{"formula": "FrGaP", "sg": "Immm", "xc": "DFT-PBEsol", "atomic volume [Å³/atom]": 32.7}